Simulation summary

- CuMg₁₄AlO₁₆ (P4/mmm): DFT-r2SCAN square root of the per-axis mean-square displacement (MSD) of Cu at 0 K 0.049 angstrom, square root of the per-axis mean-square displacement (MSD) of Mg at 0 K 0.048 angstrom, square root of the per-axis mean-square displacement (MSD) of Al at 0 K 0.047 angstrom, square root of the per-axis mean-square displacement (MSD) of O at 0 K 0.051 angstrom
- Ga4Sb3As (P-43m): r2SCAN+rVV10 square root of the per-axis mean-square displacement (MSD) of Ga at 0 K 0.045 angstrom, square root of the per-axis mean-square displacement (MSD) of Sb at 0 K 0.038 angstrom, square root of the per-axis mean-square displacement (MSD) of As at 0 K 0.042 angstrom
- NaYSiS4 (P21): DFT-r2SCAN square root of the per-axis mean-square displacement (MSD) of Na at 0 K 0.089 angstrom, square root of the per-axis mean-square displacement (MSD) of Y at 0 K 0.043 angstrom, square root of the per-axis mean-square displacement (MSD) of Si at 0 K 0.050 angstrom, square root of the per-axis mean-square displacement (MSD) of S at 0 K 0.056 angstrom
- KH₄F₅ (I4₁/a): DFT-r2SCAN square root of the per-axis mean-square displacement (MSD) of K at 0 K 0.068 angstrom, square root of the per-axis mean-square displacement (MSD) of H at 0 K 0.139 angstrom, square root of the per-axis mean-square displacement (MSD) of F at 0 K 0.089 angstrom